formula	case	theory	remark	result
HfSi2 on c-BN(110)	-	r2SCAN with HSE06 band edges	this method failed its lab check	Schottky barrier Φn 2.63 eV; Schottky barrier Φp 3.15 eV
Fe in place of Ga or In at the interface of In0.5Ga0.5P on GaAs(001)	1.56×10¹⁴ per cm²	HSE	-	energy change on moving the impurity from the main interface site to the In site in the first atomic layer of In0.5Ga0.5P 0.06 eV; energy change on moving the impurity from the main interface site to the Ga site in the first atomic layer of In0.5Ga0.5P 0.00 eV
Al0.375Ga0.625P0.5Sb0.5/Zn0.375Mg0.625S0.4375Se0.5625 heterostructure, strained to GaAs (110)	-	HSE06 + SOC	this method failed a lab check: barrier for electrons	conduction band offset of Zn0.375Mg0.625S0.4375Se0.5625 with respect to Al0.375Ga0.625P0.5Sb0.5 0.203 eV
monolayer α-In2Se3 (octahedral In down) on Au(110)	-	r2SCAN+rVV10	-	work of separation without relaxation 0.914 J m⁻²; interlayer spacing at the contact 2.324 Å; WF of the contact 5.011 eV; ΔE_vac on adding the sheet -1.126 eV
interface between Ni4B3 and InGaP2(001)	-	r2SCAN with HSE06 band edges	this method failed its lab check	Schottky barrier Φn 0.71 eV; Schottky barrier Φp 1.02 eV
crystalline W3VC4 on top of ZrO2	-	r²SCAN	a learned potential made the glass; this method failed its lab check	Φm,eff 4.190 eV
trigonal TiTe2(0001)/rhombohedral KLaS2(0001) interface	-	r2SCAN+rVV10	-	closest atomic contact across the interface 3.33 Å; interface dipole 2.16 eV
Pt(111)/ML SnO junction	-	r2SCAN+rVV10	-	work of separation without relaxation 2.481 J m⁻²; interlayer spacing at the contact 2.211 Å; WF of the contact 5.869 eV; ΔE_vac on adding the sheet -1.861 eV
trigonal ZrS2(0001)/tetragonal TbVO4(100) heterointerface	-	r2SCAN+rVV10 with HSE06 band edges	4f levels left out	valence band offset of ZrS2 with respect to TbVO4 1.67 eV; conduction band offset of ZrS2 with respect to TbVO4 -1.11 eV
largely disordered LuOs on top of HfO2, with 4.5 interfacial O atoms per nm²	-	r²SCAN	a learned potential made the glass	separated-electrode WF 3.659 eV
Pb(111)/Sc2Si2O7(110)	-	r2SCAN+rVV10 with HSE06 band edges	-	Schottky barrier Φn 1.78 eV
crystalline HfTaC2 on top of HfO2, with 2 interfacial O atoms per nm²	-	r²SCAN	a learned potential made the glass; this method failed its lab check	Φm,eff 4.875 eV
orthorhombic Ca2Sn(100)/orthorhombic MgTi2O5(110) interface	-	r2SCAN+rVV10	-	interface separation energy 1.29 J m⁻²; closest atomic contact across the interface 2.21 Å; interface dipole -0.93 eV
Au(001)/WSi2(001)	-	r2SCAN+rVV10	-	work of interfacial separation per unit area 2.86 J m⁻²; work of adhesion Wad (at most 2γ_metal) 2.79 J m⁻²; equilibrium contact angle 0 degrees; metal–substrate distance 1.91 Å
orthorhombic WP2(111)/orthorhombic Te2SO7(110) interface	-	r2SCAN+rVV10	-	closest atomic contact across the interface 1.60 Å; interface dipole -1.19 eV
P63/mmc Zr3Al3C5(0001) on P-4m2 InGaAs2(112) [zincblende (110)]	-	r2SCAN+rVV10	-	closest atomic contact across the interface 2.45 Å; interface dipole -2.13 eV